Formula, Space group, Case, Functional, Result
Bi2 N2 O1 S1 Th4, C222, -, M06-HF, calculated bandgap 5.05 eV
Pd1 Ta4, Fmmm, -, MACE-MPA-0 (machine-learned potential), "G_VRH 55.04 GPa; Young's modulus (Voigt–Reuss–Hill average) 151.2 GPa; ν_VRH 0.373; speed of sound (longitudinal, polycrystalline) 4.167 km s⁻¹; shear sound speed (polycrystalline) 1.872 km s⁻¹; Debye characteristic temperature from elastic data 241.9 K"
Al8 Ni1 Ta2 Ti1, Fmmm, "ordered, space group Fmmm, 100% unlike pairs", r2SCAN meta-GGA, average volume per atom 15.2 Å³/atom
Mg4CuO5, I4/m, -, DFT (PBEsol), electronic density of states near the Fermi level (within about 0.2 eV) 0.383 states/eV per atom; degree of spin polarisation around EF -50.30 %; maximum local spin moment 0.174 μ_B